r²SCAN+rVV10 gives a surface O atom (bonded to H and Si, and to Mn of the adsorbate; level with the adsorbate-free surface's top heavy atom) beside the adsorbed product of the step O-Mn(EtCp)* + HCOOH → O-Mn(O2CH)* + EtCpH (earlier: Mn(EtCp)2 binds at O-H and loses EtCp as EtCpH) on α-cristobalite SiO2(101) with 4.9 single silanols per nm² (coverage 0.61 per nm²) (remark: the product may have lower forms) a bond length O-H of 0.97 Å, a bond length O-Si of 1.65 Å and a bond length O-Mn (to the adsorbate) of 2.40 Å. r²SCAN+rVV10 predicts that a surface O atom (bonded to H and Zn, and to Zn of the adsorbate; accepting an H bond from O; 0.1 Å above the adsorbate-free surface's top heavy atom) beside the adsorbed product of the step O-H* + ZnEt2 → O-ZnEt* + C2H6 on ZnO(10-10) (wurtzite), hydroxylated, with 3.0 terminal OH/nm², 3.0 bridging OH/nm² and 3.0 H2O/nm² (coverage 0.75 per nm²) (remark: the product may have lower forms) has a bond length O-H of 0.96 Å, a bond length O-Zn of 1.97 Å, a bond length O-Zn (to the adsorbate) of 2.02 Å and a hydrogen-bond length from H to its acceptor (accepted from O) of 1.86 Å.